First-principles data

Calculations on a C atom (in C6H10; bonded to 2 C, and to C of the surface) of reacted 3-hexyne (turned into C7H13 (with CH3 from the slab, on Si)) on a-SiO2 carrying 2.1 trimethylsilyloxy groups and 2.1 OH per square nanometre (coverage 0.69 per nm²) with HSE06 ΔSCF on r2SCAN+rVV10 geometries (remark: not checked against measurements; one small patch, and a learned potential made the glass; the surface is metastable, as it has a lower form; other products may be lower) yield a core-level C 1s binding-energy shift (relative to C bonded to 2 C in gaseous hexyne) of -0.61 eV.
Calculations on an O vacancy near the interface of amorphous La2O3 on amorphous SiO2 (1.2 Å into the amorphous SiO2 from interface 1, total charge 0, reaction: Si-Si + H2O → Si-OH + H-Si) with DFT (r2SCAN) (remark: one path at one site in one model; the reactants have a lower arrangement; not checked against measurements) yield a relative energy of the initial state (zero: separated neutral site and H2O gas molecule) of -0.29 eV.
Calculations on Si-O bond breaking by HF2⁻(aq) in SiO2 modeled as a Si(OH)2F-OSiH3 cluster (no further explicit waters, etchant at 1 mol/L, associative path) with ωB97M-V/SMD//B3LYP-D4 (remark: this method missed its lab check; with so few waters the separated reactants lie too high, so the etchant seems too reactive) yield a free energy of the pre-reaction complex with respect to the isolated reactants at 25 °C of -10.7 kJ/mol, a first transition-state free energy referenced to the reactants at infinite separation (silicon–fluorine bond formation, 25 °C) of 5.6 kJ/mol, a ΔG(INT) vs. separated reactants (adduct, 25 °C) of -10.5 kJ/mol, a ΔG(TS2, Si–O cleavage + H transfer) vs. separated reactants at 25 °C of 23.4 kJ/mol and a Gibbs free energy change from the separated reactants to the product complex at 25 °C of -27.4 kJ/mol.
Calculations on N_O + H near the interface of amorphous HfO2 on amorphous InGa3Zn2O8 (0.6 Å into the amorphous InGa3Zn2O8 from interface 1) with TASK (remark: one site in one model; a metastable level in HSE06; the glass itself may hold the carrier; the passivant doesn't stay bonded at the defect; includes a wider rearrangement of the stack; the same calculation in HSE06 missed its lab check) yield a +4/+3 CTL referenced to the VBM of amorphous InGa3Zn2O8 of 2.25 eV, a +3/+2 CTL referenced to the VBM of amorphous InGa3Zn2O8 of 1.79 eV and a +2/+1 CTL referenced to the VBM of amorphous InGa3Zn2O8 of 1.93 eV.
With r2SCAN+rVV10, we obtain for a (001) superlattice of perovskite BaTiO3 and CaTiO3 (1 and 1 cation planes in turn, stress-free) (remark: not checked against measurements) an E − 0.5 E(perovskite BaTiO3) − 0.5 E(perovskite CaTiO3) of 165.8 meV per formula unit.
Calculations on interstitial Cu near the interface of amorphous Al2O3 on amorphous InGaZnO4 (1.2 Å into the amorphous InGaZnO4 from interface 1, bonded to 4 O at charge +3, bonded to 3 O at charge +1, Fermi level at the VBM of amorphous InGaZnO4, against fcc Cu) with HISS (remark: one site in one model; not converged with the cell's size; a hybrid's energy for a metal is a doubtful reference; not checked against measurements) yield a formation energy (q = +3) of -5.05 eV.
With optB88-vdW//rev-vdW-DF2, we obtain for the reaction Pt(acac)2(g) + 6 N2H4(g) → Pt(s) + 6 HCN(g) + 4 CO(g) + 7 H2(g) + 6 NH3(g) (acac: acetylacetonate) (remark: this method missed its lab check, putting depositions too far uphill) an E_elec(products) − E_elec(reactants) of 5.90 eV, a free energy change of the reaction at 200 °C, 1 bar of each gas of -7.65 eV, a free energy change of the reaction at 300 °C, 1 bar of each gas of -9.96 eV and a free energy change of the reaction at 400 °C, 1 bar of each gas of -12.28 eV.
With optB88-vdW//rev-vdW-DF2, we obtain for Si3H8* dissociation into SiH3SiH2SiH2* and H* on the Si-terminated (112) surface of tetragonal WSi2 with 12.9 preadsorbed O atoms per nm² (1.24 nm² cell) (remark: not checked against measurements; the surface itself rearranges; it may split as it lands; may include a further rebuilding of the surface) a ΔrE for separately adsorbed species of -0.26 eV.
With DD-r2SCAN + one-dimensional multiphonon theory with HSE06 coupling, we obtain for the complex formed by Ti on the Ga site and an O vacancy defect in monoclinic Ga2O3 (on the Ga site with 6 O neighbours at a mean 2.00 Å and the O site with 3 Ga neighbours at a mean 1.87 Å, net spin 1 μB at charge +2 and 0 μB at charge +1, in a metastable form at charge +2) (remark: one charge is never the lowest (negative U); the pair isn't bound at some charges; other routes probably dominate; such values missed their lab check badly, and real capture can be far faster) a direct multiphonon-emission cross section for conduction-band electron capture at room temperature, q = +2 of 7.5e-18 cm².
Calculations on a Si atom (bonded to 4 N at 1.68 to 1.79 Å; 2.3 Å from the defect's centre; 1.0 Å into the amorphous Si3N4 from the interface) at interstitial H (charge +1; 0.4 Å into the Si from the interface) in a stack of (001)Si/Si3N4 structure with HSE06 ΔSCF (remark: atoms' shifts narrowly missed their lab check; one small model of the interface; the frozen core made Si's shifts 12% too large in test molecules) yield a Si 2p core-level shift relative to the same atom in the defect-free structure of 0.82 eV.
With r2SCAN-D4/SMD//B3LYP-D4, we obtain for the wet-etch step in which aqueous F⁻ breaks the Mo-O bond of the MoO3 cluster model MoO2(OH)-OMoO2OH (6 further explicit waters, etchant at 1 mol/L, a path on which the metal first binds the new group) (remark: this method missed its lab check; rough, as its top isn't a saddle; the metal has fewer neighbors than in many solids, so may react far more easily than its film; the metal may hold too few waters; ωB97M-V's barriers on metals are below measured ones; forms with a further bridge, which can be much lower, were left out) a largest free energy barrier at 25 °C measured from the reactants or any preceding minimum of 30.7 kJ/mol and a log10(k_Eyring/s⁻¹) per bond at 25 °C with 1 mol/L etchant of 7.4.
With HSE06 ΔSCF on r2SCAN geometries, we obtain for an In atom (with a share of the trapped electrons; neighbours O at 2.17, 2.17, 2.18 and 2.48 Å; nearest metal Zn at 2.59 Å; 2.36 Å from the defect) at an O vacancy holding one H (charge -1; as H on metal; the missing O was bonded to 2 In and 2 Zn; nearest metals Zn at 2.0 Å, In at 2.0 Å, Zn at 2.2 Å, In at 2.4 Å and Zn at 3.1 Å) in amorphous phase of In-Ga-Zn-O with 5:1:6 cation stoichiometry (remark: not checked against measurements; a learned potential made the glass; it may ionize in a larger cell; metals trap two of the electrons, and in HSE06 such forms are almost never as stable as charge +1; without the cell's charged background, about 0.2 eV higher per unit of positive charge) an In 3d core-level shift (CLS) from the mean In binding energy in the pristine film of -0.65 eV.
With r2SCAN with HSE06 band edges, we obtain for Pt on the B site in zinc-blende BP a lower end of the stable charge-state range of -1 e.
With PBEsol on HSE06 geometries, we obtain for a Si dangling bond (backed by three N) with Sb in place of the Si (charge -2; 6.5 Å into the amorphous Si3N4 from the interface; nearest its centre are Sb at 0.0 Å, N at 2.1 Å and N at 2.2 Å) in a stack of SiO2 over Si3N4 (remark: atoms' shifts narrowly missed their lab check; one small model of the interface; the defect has rebonded away from its first site) a mean defect-induced chemical shift of the silicon 2p binding energy (initial state, 2 atoms, higher-valued of 2 environments at 3.1 Å from the defect centre) of -0.94 eV, a defect-induced Si 2p core-level binding-energy shift without final-state effects, for an individual atom 3.2 Å from the defect centre of -1.22 eV, a defect-induced N 1s core-level binding-energy shift without final-state effects, for an individual atom 3.3 Å from the defect centre of -0.71 eV, a defect-induced N 1s core-level binding-energy shift without final-state effects, for an individual atom 3.4 Å from the defect centre of -0.64 eV, a defect-induced Si 2p core-level binding-energy shift without final-state effects, for an individual atom 3.4 Å from the defect centre of -0.78 eV and a defect-induced Si 2p core-level binding-energy shift without final-state effects, for an individual atom 3.5 Å from the defect centre of -0.91 eV.
With DFT (r2SCAN), we obtain for one impact of a neutral 50 eV Ar atom on Mo(110)-(2×1)-O, 0.5 ML O in threefold hollow sites (incident along the normal, aimed at a point 0.1 Å from the highest Mo atom, on a line that passes 1.77 Å from O 1.1 Å above the top and 1.78 Å from O 1.1 Å above the top, slab at 0 K) (remark: not checked against measurements; one trajectory, not a mean) a total-energy difference, final state (relaxed slab, departed species at rest) minus initial state (undisturbed slab, free projectile) of 0.91 eV.
With DFT (r2SCAN), we obtain for the complex formed by Sr on the Hf site and interstitial H in m-HfO2 (in its lowest form at each charge) (remark: the pair may not be bound; not checked against measurements) a lowest eigenvalue of the elastic dipole tensor in charge state -3, with the Fermi level at the VBM (positive for lattice expansion) of 17.8 eV, a middle eigenvalue of the elastic dipole tensor, charge state -3, EF at the valence band maximum (positive for lattice expansion) of 19.4 eV and a P1 in the -3 charge state for EF = Ev (elastic dipole principal values ordered P1 ≥ P2 ≥ P3, positive for dilatation of the crystal) of 31.0 eV.
Calculations on N2H4* → NH2NH* + H* on EtCp-precovered Ir(211) (1.6 EtCp/nm²) (1.82 nm² cell) with harmonic transition-state theory on r2SCAN+rVV10//rev-vdW-DF2 (remark: the same calculation in rev-vdW-DF2 missed its lab check on clean surfaces' barriers; any barrier to entering the layer is left out) yield a log10 of the probability of reaction per impinging gas molecule at 300 °C, provided the layer does not block it of 0.0.
Calculations on an O atom (bonded to 1 In, 1 Ga and 1 Zn; 2.67 Å from the defect) at interstitial H (charge +1; as a hydroxyl; nearest metals Ga at 2.4 Å, Ga at 2.4 Å, Zn at 2.4 Å, Ga at 2.8 Å and Zn at 3.1 Å) in amorphous In-Ga-Zn oxide (In:Ga:Zn = 1:4:1) with DFT (r2SCAN) (remark: such values missed their lab check; a learned potential made the glass) yield a ¹⁷O C_Q of 5.08 MHz and a ηQ of 0.17.
With DD-r2SCAN, we obtain for the complex formed by P on the N site and a N vacancy defect in GaN (net spin 0 μB at charge +3 and 1 μB at charge +2) (remark: one charge is never the lowest (negative U)) a configuration coordinate displacement ΔQ for the +3/+2 transition of 4.04 amu^½ Å and a largest atomic displacement between the +3 and +2 charge states of 0.28 Å.
Calculations on the complex formed by Ti on the Zr site and an O vacancy defect in monoclinic ZrO2 (space group P2_1/c, monoclinic) (charge 0, spin 1, on the O site with 3 Zr at a mean 2.09 Å, about C1 symmetry, nucleus: Ti with 6 O at 2.04 to 2.28 Å, part of the defect and with the most spin) with hybrid DFT (HSE06) yield a ∫(ρ↑ − ρ↓) dV over the atom's Voronoi cell of 1.249 electrons, a PAW-sphere s spin population of the atom of 0.013 electrons, a PAW-sphere p spin population of the atom of 0.017 electrons and an integrated d spin density inside the atomic PAW sphere of 1.055 electrons.
Calculations on N_O + H near the a-Al2O3/bixbyite-In2O3(001) interface (2.5 Å into the bixbyite In2O3 from interface 1) with DFT (r2SCAN) (remark: one site in one model; the passivant doesn't stay bonded at the defect; a lower electronic state wasn't relaxed; includes a wider rearrangement of the stack; an unsure charge correction; its depth differs with its charge; the same calculation in HSE06 missed its lab check) yield an E(+6/+5) − EV in bixbyite In2O3 of 0.63 eV.
Calculations on Hf0.5Zr0.5O2 with the antipolar Pbca structure (clamped to the polar phase's (101) plane at +2% biaxial strain, in its own lowest orientation, one quasi-random Hf16Zr16O64 cell) with r2SCAN+rVV10 (remark: not checked against measurements) yield a minimum pseudocubic lattice parameter of 5.044 Å, a bpc (apc ≤ bpc ≤ cpc) of 5.141 Å and a longest pseudocubic axis of 5.272 Å.
With r2SCAN+rVV10, we obtain for the etch step (*Ge)(*Si)(*SiF)GeF + F(g) → (*Si)(*SiF)GeF2 + *Ge• (F• breaking the Ge-Ge back bond) on Si0.5Ge0.5(100) (2×1) reconstruction with one F on each atom of the dimers (at a site where one Ge atom starts bonded to F at 1.74, Si at 2.40, Si at 2.47, Ge at 2.44 Å, 1.22 nm² cell) (remark: this method missed its lab check on barriers; no saddle was found; one random arrangement of the alloy; semilocal DFT tends to lower or remove radicals' barriers) an activation barrier from the start of the path of 0.00 eV.
Calculations on interstitial H in BN (space group F-43m) (net spin 1 μB at charge 0 and 0 μB at charge -1, in a metastable form at charge -1) with hybrid DFT (HSE06) yield a configuration coordinate displacement ΔQ for the 0/-1 transition of 0.88 amu^½ Å and a largest atomic displacement between the 0 and -1 charge states of 0.17 Å.